Task: estimate the r2SCAN meta-GGA result for CoSn₂ [Cmce, #64].
Answer: nearest-neighbour bond length d(Co–Sn) 2.68 angstrom

Task: estimate the r2SCAN meta-GGA result for LaMnPt₂ [R3̄m, #166].
Answer: nearest-neighbour bond length d(Mn–Pt) 2.63 angstrom and nearest-neighbour bond length d(La–Pt) 3.15 angstrom

Task: estimate the r2SCAN meta-GGA result for Li4HfIrO6 [C2].
Answer: nearest-neighbour bond length d(Ir–O) 2.01 angstrom, nearest-neighbour bond length d(Li–O) 2.04 angstrom and nearest-neighbour bond length d(Hf–O) 2.07 angstrom

Q: What does r2SCAN meta-GGA give for TiPd4Zn3 [I4/mmm]?
A: The nearest-neighbour bond length d(Pd–Zn) is 2.66 angstrom and the nearest-neighbour bond length d(Ti–Pd) is 2.67 angstrom.

Task: estimate the r2SCAN meta-GGA result for Y₁₀NiZn₃ [P6₃/mmc, #194].
Answer: nearest-neighbour bond length d(Y–Ni) 2.72 angstrom and nearest-neighbour bond length d(Y–Zn) 3.05 angstrom

Task: estimate the r2SCAN meta-GGA result for Am₄CmN₅ [I4/m, #87].
Answer: nearest-neighbour bond length d(Am–N) 2.48 angstrom and closest curium–nitrogen separation 2.50 angstrom

Q: What does r2SCAN meta-GGA give for MgIr2Zn6 [R-3m]?
A: The NN Zn–Zn separation is 2.41 angstrom and the nearest-neighbour bond length d(Mg–Ir) is 2.62 angstrom.

Task: estimate the r2SCAN meta-GGA result for CaMoO₃(SeO₃) [P1̄, #2].
Answer: nearest-neighbour bond length d(Se–O) 1.69 angstrom, nearest-neighbour bond length d(Mo–O) 1.70 angstrom and nearest-neighbour bond length d(Ca–O) 2.38 angstrom

Task: estimate the r2SCAN meta-GGA result for TaPdSi [Pnma, #62].
Answer: nearest-neighbour bond length d(Pd–Si) 2.40 angstrom and nearest-neighbour bond length d(Ta–Si) 2.68 angstrom

Q: What does r2SCAN meta-GGA give for Ca₂In₈Al [P4/mmm, #123]?
A: The nearest-neighbour bond length d(In–Al) is 2.88 angstrom, the NN In–In separation is 3.17 angstrom and the nearest-neighbour bond length d(Ca–In) is 3.27 angstrom.

Task: estimate the r2SCAN+rVV10 result for CuC₆O₄N₈H₄ [P1̄, #2].
Answer: nearest-neighbour bond length d(C–H) 1.08 angstrom, nearest-neighbour bond length d(C–N) 1.16 angstrom, nearest-neighbour bond length d(O–N) 1.22 angstrom and nearest-neighbour bond length d(Cu–N) 1.94 angstrom

Q: What does r2SCAN+U give for MnAt₂O₆ [P2₁, #4]?
A: The nearest-neighbour bond length d(At–O) is 1.96 angstrom and the nearest-neighbour bond length d(Mn–O) is 2.12 angstrom.

Q: What does r2SCAN+rVV10 give for C₈H₂₀Cl₃NPd [C2/m, #12]?
A: The nearest-neighbour bond length d(H–C) is 1.09 angstrom, the nearest-neighbour bond length d(N–C) is 1.51 angstrom and the nearest-neighbour bond length d(Pd–Cl) is 2.29 angstrom.

Q: What does r2SCAN meta-GGA give for BaF₄ [R3̄m, #166]?
A: The NN F–F separation is 1.60 angstrom and the nearest-neighbour bond length d(Ba–F) is 2.68 angstrom.

Task: estimate the r2SCAN+rVV10 result for C₉H₁₄ClN₃O₃ [P2₁, #4].
Answer: nearest-neighbour bond length d(H–O) 0.98 angstrom, nearest-neighbour bond length d(H–N) 1.02 angstrom, nearest-neighbour bond length d(C–H) 1.08 angstrom, nearest-neighbour bond length d(C–O) 1.23 angstrom, nearest-neighbour bond length d(C–N) 1.31 angstrom and nearest-neighbour bond length d(H–Cl) 2.04 angstrom

Task: estimate the r2SCAN meta-GGA result for V₇Ni [Im3̄m, #229].
Answer: nearest-neighbour bond length d(V–Ni) 2.56 angstrom and NN V–V separation 2.56 angstrom